Computed values

| Compound | Space group | Theory | Remark | Enthalpy of mixing ΔH_mix from the I4/m end members Zr5Se4 and Zr5S4 [meV per atom] |
|---|---|---|---|---|
| Zr5Se3S | No. 8 | AM05 | doubtful: it includes the strain energy of another functional's geometry | 1.425 |